Simulation summary

We ran r2SCAN on monoclinic (P21/c) Hf0.5Zr0.5O2 with N on 3.12% of the anion sites and F on 3.12% of the anion sites (stress-free, one quasi-random Hf16Zr16O60N2F2 cell) (remark: not checked against measurements) and found that its ⟨ε∞⟩ is 4.73.

We ran HSE06 on r²SCAN geometries on an O atom (neighbours Ga at 1.89 Å (which has 4 O), Ga at 2.00 Å (5 O), Ga at 2.01 Å (4 O), In at 2.43 Å (6 O); 2.69 Å from the defect) at an O vacancy holding one H (charge 0; as H on metal; the missing O was bonded to 2 Ga; nearest metals Ga at 1.7 Å, Ga at 2.1 Å, Ga at 2.7 Å, Zn at 2.8 Å and Zn at 3.1 Å) in a-In–Ga–Zn–O with cation ratio In:Ga:Zn = 1:4:1 (remark: not checked against measurements; a learned potential made the glass; it may ionize in a larger cell; this form is never the stable one in HSE06) and found that its ¹⁷O Fermi contact term is -81.3 MHz, its ¹⁷O HFC tensor principal value of least magnitude is -73.8 MHz, its intermediate-magnitude ¹⁷O A-tensor principal component is -74.0 MHz and its ¹⁷O hyperfine tensor eigenvalue of greatest magnitude is -96.1 MHz.

When the etch step (*Ge)SiH(OH)2 + HCl(g) → *GeH + SiHCl(OH)2(g) (HCl breaking the last Si-Ge back bond) on (111)-oriented germanium in which every top surface atom carries one H atom (1.25 nm² cell) is calculated with HSE06-D3(BJ)//r²SCAN+rVV10 (remark: not checked against measurements), the reactant adsorption energy (negative if bound) is -0.35 eV, the E_rxn (non-interacting products minus non-interacting reactants) is -0.54 eV, the reaction energy from separated reactants to adsorbed products is -0.85 eV and the E_des of the gaseous product is 0.31 eV.

We ran HSE06 on r²SCAN geometries on a Zn atom (bonded to 4 O; 3.09 Å from the defect) at an O vacancy holding one H (charge +1; as H on metal; the missing O was bonded to 3 In; nearest metals In at 2.1 Å, In at 2.2 Å, In at 2.5 Å, Zn at 3.1 Å and Zn at 3.1 Å) in amorphous In-Zn oxide (In:Zn = 2:1) (remark: such values missed their lab check; a learned potential made the glass) and found that its ⁶⁷Zn quadrupolar coupling constant C_Q is 26.3 MHz.

We ran rev-vdW-DF2 on substitutional Rh at the Si site 5.0 Å below the Si/Ti-terminated TiSi(210) surface (axes b < c < a) (remark: this method missed its lab check on pure metals) and found that its substitutional formation energy E_form (Rh supplied by solid rhodium, Si removed to solid silicon) is 0.95 eV.

We ran PBEsol on rescaled r²SCAN geometries on the Al-N pair (Al on Ru's site and interstitial N) in Ru in P63/mmc (96-site supercell, 4.53 Å apart, sharing 1 host neighbour, N beside 6 Ru) (remark: not checked against measurements; the interaction reaches far, so further shells and periodic images may matter; may not be converged with the k-mesh) and found that its binding energy (positive for attraction) is 0.071 eV.

We ran binary-encounter-Bethe (BEB) theory on G0W0 levels//ωB97X-D3(BJ) on gaseous GeH3(OSiMe3) (name: (trimethylsiloxy)germane) (remark: not checked against measurements) and found that its electron-impact total ionization cross section (TICS) at 100 eV is 18.3 Å², its electron-impact total ionization cross section (TICS) at 200 eV is 14.2 Å², its electron-impact total ionization cross section (TICS) at 500 eV is 8.20 Å² and its electron-impact total ionization cross section (TICS) at 1000 eV is 4.93 Å².

When an In atom (with a share of the trapped electrons; neighbours O at 2.13, 2.19, 2.19 and 2.22 Å; nearest metal In at 3.01 Å; 1.68 Å from the defect) at an O vacancy (charge 0; the missing O was bonded to 3 In; nearest metals In at 1.7 Å, In at 1.9 Å, In at 2.0 Å, In at 3.6 Å and Zn at 3.7 Å) in amorphous In-Ga-Zn oxide (In:Ga:Zn = 3:1:1) is calculated with r²SCAN ΔSCF (remark: not checked against measurements; a learned potential made the glass), the In 3d BE shift vs. mean In BE of the defect-free film is -0.08 eV.

We ran HSE06 on r²SCAN geometries on an O atom (bonded to 1 Ga and 3 Zn; 3.48 Å from the defect) at interstitial H (charge +1; as a hydroxyl; nearest metals Zn at 2.3 Å, Zn at 2.3 Å, Ga at 2.4 Å, Zn at 2.5 Å and Ga at 3.0 Å) in gallium zinc oxide (amorphous, 1 Ga per 1 Zn) (remark: such values missed their lab check; a learned potential made the glass) and found that its C_Q (e²qQ/h) of ¹⁷O is 3.02 MHz.

When an ordered monolayer of the aminosilane C10H17NSi (O-H* + R-SiMe2(NMe2) → O-SiMe2R* + HNMe2, R = phenyl) on hydroxylated rutile SnO2(110), with 4.7 terminal OH and 4.7 bridging OH per nm² is calculated with rev-vdW-DF2 (remark: not checked against measurements; sensitive to the slab's thickness; a small difference, which magnifies errors), the incremental reaction energy per added molecule (2.33 → 3.11 nm⁻², negative if exothermic) is 1.2 eV.

We ran HSE06 + one-dimensional multiphonon theory on the Li-Mg pair (Li_Ga–Mg_Ga) in GaN (net spin 2 μB at charge +1 and 1 μB at charge 0) (remark: the same atoms are lower as another defect; other routes probably dominate; such values missed their lab check badly, and real capture can be far faster) and found that its direct multiphonon electron capture cross-section at 300 K, charge state +1 is 1.5e-22 cm², its direct multiphonon electron capture cross-section at 150 K, charge state +1 is 1.8e-23 cm², its direct multiphonon electron capture cross-section at 450 K, charge state +1 is 1.4e-21 cm², its nonradiative electron capture coefficient at 300 K, direct multiphonon emission, for a center initially in charge state +1 is 3.9e-15 cm³/s and its activation energy of the electron capture cross-section near 300 K, charge state +1 is 0.13 eV.

We ran CCSD(T)//ωB97X-D3(BJ) on the gas-phase dissociative ionization e⁻ + YEt2(NH2) → YEt2⁺ + NH2 + 2 e⁻ (remark: not checked against measurements) and found that its thermochemical threshold at 0 K is 9.48 eV.

When the reaction Mg-O + NH3 → Mg-NH2 + H-O of one molecule with one Mg-O bond in CaMgSi₂O₆ glass (at one 2.01 Å bond picked for a low transition state, with the attacked Mg bonded to 4 O, and the leaving O to 1 Si, 2 Mg and 1 Ca at angles of 87°, 113° and 126° to the bond) is calculated with r²SCAN on r²SCAN+rVV10 geometries (remark: the same calculation in r2SCAN+rVV10 missed its lab check on reaction energies; a learned potential made the glass; other bonds change too; the search is unsure in glasses with a metal), the energy change on reaction, starting from the free gas and the gas-free glass (negative when favoured) is 0.55 eV.

We ran harmonic transition-state theory on RPBE//rev-vdW-DF2 on the reaction WO2Cl2* + Si* → WO2Cl* + SiCl* on Si-terminated tetragonal WSi2(112) precovered with 12.9 O per nm² (1.24 nm² cell) (remark: the surface itself rearranges; an adsorbed state may be short-lived; it may split as it lands; the layer rearranges into a higher form than its reference, and a lower one may exist; the barrier may be far too high, as the path may not begin at the reactant's lowest pose; may include a further rebuilding of the surface; only an estimate, as no saddle converged) and found that its log10 of the forward rate coefficient in s⁻¹ per surface site at 200 °C, for unit coverages of the reactants is -29.2, its log10 of the forward rate coefficient in s⁻¹ per surface site at 300 °C, for unit coverages of the reactants is -22.1 and its log10 of the forward rate coefficient in s⁻¹ per surface site at 400 °C, for unit coverages of the reactants is -17.2.

We ran LAK ΔSCF on r²SCAN geometries on a Ga atom (neighbours O at 1.83, 1.86 and 1.89 Å; H at 1.62 Å; nearest metal Ga at 2.81 Å; 1.62 Å from the defect) at an O vacancy with one H 3.4 Å away (charge -1; as H on metal; the missing O was bonded to 2 In, 1 Ga and 1 Zn; the metals nearest to the vacant site are In at 1.5 Å, In at 1.8 Å, In at 2.6 Å, In at 2.8 Å and Ga at 3.4 Å) in amorphous In-Ga-Zn oxide (In:Ga:Zn = 2:3:1) (remark: not checked against measurements; a learned potential made the glass; metals trap two of the electrons, and in HSE06 such forms are almost never as stable as charge +1; without the cell's charged background, about 0.2 eV higher per unit of positive charge) and found that its Ga 2p BE shift vs. mean Ga BE of the defect-free film is -0.20 eV.

When Ni incorporated on the Zn sublattice (Ni_Zn) in inverse spinel SnZn₂O₄ in P4₁22, No. 91 (on the 4a site with 6 O neighbours at a mean 2.13 Å, in the growth that favours it most, with chemical potentials relative to the elements of -1.42 eV for Ni and -2.18 eV for Zn) is calculated with r²SCAN with HSE06 band edges (remark: not checked against measurements), the ΔEf(q = +2) with the Fermi energy at the VBM is -2.48 eV, the ΔEf(q = +1) with the Fermi energy at the VBM is -1.51 eV and the ΔEf(q = 0) with the Fermi energy at the VBM is -0.06 eV.

We ran r2SCAN on a Ga atom (neighbours O at 1.84, 1.86, 1.86 and 1.86 Å; nearest metal Ga at 2.75 Å; 4.21 Å from the defect) at an O vacancy with one H 2.3 Å away (charge 0; as H on metal; the missing O was bonded to 3 Ga; the metals nearest to the vacant site are Ga at 1.6 Å, Ga at 1.7 Å, Ga at 1.9 Å, Zn at 3.2 Å and Ga at 3.3 Å) in gallium zinc oxide (amorphous, 5 Ga per 1 Zn) (remark: a learned potential made the glass; this form is never the stable one in HSE06) and found that its Ns↑ − Ns↓ in the atom's PAW sphere is 0.004 electrons, its l = 1 projected spin population in the atom's PAW augmentation sphere is 0.003 electrons and its l = 2 spin population in the atom's PAW augmentation sphere is 0.000 electrons.

We ran r2SCAN on the N-Si pair (N_O–Si_Ga) in ZnGaInO₄ in P2/m, No. 10 (with its cations ordered, on the O site with 2 Ga + 2 Zn neighbours at a mean 2.03 Å, net spin 1 μB at charge +3 and 0 μB at charge +2) (remark: the pair isn't bound at some charges; one charge would lose its carrier to a band; such energies were too low in their lab check) and found that its vertical photoluminescence energy for electron capture at charge +3 is 0.55 eV and its vertical optical ionization energy, hole to the valence band, initial charge state +3 is 1.24 eV.

We ran ωB97M-V//ωB97X-D3(BJ) on gas-phase ligand exchange between WO(CH₃)₂F₂ and Al(CH₃)₃ to form WO(CH₃)₃F and Al(CH₃)₂F (remark: not checked against measurements) and found that its ΔHTS (298 K, singlet, step 2 of 2, vs. separated reactants) is -77.4 kJ/mol.

We ran optB88-vdW on rev-vdW-DF2 geometries on an ordered monolayer of the carboxylic acid C13H23F3O2 (R-COOH → RCOO* + H*, R = 12,12,12-trifluorododecyl, H* on a surface anion) on adsorbate-free AlN(101̄0) (3.24 molecules per nm², 1 per cell) (remark: not checked against measurements) and found that its SAM formation energy per molecule vs the unfunctionalized surface and gas-phase precursor (negative if exothermic) is -6.03 eV.

When Cr incorporated on the Ti sublattice (Cr_Ti) in rutile TiO₂ in P4₂/mnm, No. 136 (charge +1, spin 1/2, about C1 symmetry, nucleus: O with 1 Cr at 1.84 Å and 2 Ti at 2.01 to 2.06 Å, 1.84 Å from the atom with the most spin) is calculated with r²SCAN on HSE06 geometries, the ¹⁷O quadrupole coupling constant is -2.91 MHz and the atomic spin population (Voronoi partitioning) is -0.002 electrons.

We ran HSE06 ΔSCF on r²SCAN geometries on an O atom (neighbours Ga at 1.91 Å (which has 4 O), Zn at 1.92 Å (3 O), Zn at 2.07 Å (4 O), Zn at 2.39 Å (5 O); 2.42 Å from the defect) at an O vacancy holding one H (charge +1; as H on metal; the missing O was bonded to 1 Ga and 3 Zn; nearest metals Ga at 1.7 Å, Zn at 2.0 Å, Zn at 2.1 Å, Zn at 2.6 Å and Zn at 3.4 Å) in amorphous In-Ga-Zn oxide (In:Ga:Zn = 1:3:6) (remark: not checked against measurements; a learned potential made the glass; without the cell's charged background, about 0.2 eV higher per unit of positive charge) and found that its O 1s BE shift vs. mean O BE of the defect-free film is 0.08 eV.

When one impact of a neutral 25 eV Ar atom on α-quartz SiO₂(0001) with a geminal silanol coverage of 9.7 nm⁻² after HCl addition at 5.6 nm⁻² (incident along the normal, aimed at a point 0.1 Å from the highest Si atom, on a line that passes 1.22 Å from Cl 0.6 Å above the top and 0.10 Å from Si 1.1 Å below the top, slab at 0 K, depths below the host's highest atom, negative above it) is calculated with r²SCAN molecular dynamics (remark: one trajectory, not a mean), the projectile dNN (t = 1.2 fs) is 3.68 Å, the projectile dNN (t = 7.1 fs) is 3.07 Å, the projectile dNN (t = 13 fs) is 2.50 Å, the projectile dNN (t = 19 fs) is 2.03 Å, the projectile dNN (t = 24.1 fs) is 1.87 Å and the projectile dNN (t = 26.9 fs) is 1.92 Å.

We ran r²SCAN on r²SCAN+rVV10 geometries on a C atom (in C4HF6; bonded to 2 F and C, and to O of the surface) of reacted hexafluorobutadiene (turned into C4HF6 (with H from the slab, on Hf and O)) on hydroxylated m-HfO₂(001) at a bridging OH coverage of 7.6 nm⁻² (coverage 0.95 per nm²) (remark: other products may be lower) and found that its ground-state Bader charge of C is 1.81 e, its net Bader charge of the core-ionized carbon atom, core-hole charge included is 0.72 e and its increase in the adsorbate's Bader electron population with the core hole (an overestimate of the charge transfer) is 0.75.

When wurtzite AlN alloyed with Ca and Hf at 8.33% and 8.33% of the cation sites, respectively ((0001) film at -1% biaxial strain, one quasi-random Al40Ca4Hf4N48 cell, lowest unconstrained path found for polarization reversal in 48 formula units) is calculated with r²SCAN+rVV10, the transition-state volume per cation is 22.39 Å^3, the c/a ratio at the transition state is 1.622 and the calculated Eg (at the transition state) is 3.16 eV.

We ran RPBE//r²SCAN+rVV10 on the reaction Ni(hfac)* + F* + Hhfac(g) → Ni(hfac)2* + HF(g) at a top Ni atom (originally bonded to 5 F) on NiF2(110) (1.20 nm² cell) (remark: not checked against measurements; crowded by its periodic images) and found that its ligand uptake energy (negative = exothermic) is 2.00 eV.

We ran PBEsol at r²SCAN's lattice on B on Mg's site next to Ti on Mg's site in MgO in Fm-3m (charge +3, Cs symmetry) and found that its ⟨d(B–O)⟩ over 3 O neighbors of the defect B is 1.412 Å.

When the reaction Ti(CH3CH(CH3)O)2* → Ti(CH3CH(CH3)O)* + CH3CH(CH3)O* on Si/Ti-terminated C54-TiSi2(131) (axes a < b < c) is calculated with r²SCAN+rVV10//rev-vdW-DF2 (remark: this method puts whole depositions too far uphill), the energy change of the surface reaction, each species adsorbed on its own is 1.11 eV.

We ran r²SCAN-D4//ωB97X-D3(BJ) on the protonolysis reaction HfH₃(CH₃O)(g) + H₂(g) → HfH₄(g) + CH₃OH(g) (remark: the same calculation in ωB97M-V missed its lab check on transition metals' reaction enthalpies) and found that its ΔH_rxn at 298 K is 225.2 kJ/mol.

When the C-H pair (C_O–Hᵢ) in alpha-Al₂O₃ in R3̄c, No. 167 (net spin 1 μB at charge -2 and 0 μB at charge -3) is calculated with r2SCAN (remark: one charge is never the lowest (negative U); the pair isn't bound at some charges; such values missed their lab check), the lattice relaxation energy in charge state -2, starting from the relaxed structure of charge state -3 is 2.07 eV, the Huang–Rhys factor for lattice relaxation after the charge-state change -3 → -2, evaluated in charge state -2 is 37, the effective phonon energy ħΩ in charge state -2, along the -2/-3 configuration coordinate is 51 meV, the lattice relaxation energy in charge state -3, starting from the relaxed structure of charge state -2 is 2.38 eV, the Huang–Rhys factor for lattice relaxation after the charge-state change -2 → -3, evaluated in charge state -3 is 42 and the effective phonon energy ħΩ in charge state -3, along the -2/-3 configuration coordinate is 51 meV.

We ran r²SCAN+rVV10 on the reaction BH3 → BH2* + H* (dissociative adsorption) on clean Pt(111) (1.07 nm² cell) (remark: its electronic state is in doubt) and found that its ZPE(adsorbed state before reaction) − ZPE(separated reactants) is -0.01 eV.

We ran binary-encounter-Bethe (BEB) theory on G0W0 levels//ωB97X-D3(BJ) on gaseous NbH5 (name: niobium pentahydride) (remark: not checked against measurements) and found that its electron-impact total ionization cross section (TICS) at 100 eV is 7.48 Å², its electron-impact total ionization cross section (TICS) at 200 eV is 5.70 Å², its electron-impact total ionization cross section (TICS) at 500 eV is 3.25 Å² and its electron-impact total ionization cross section (TICS) at 1000 eV is 1.95 Å².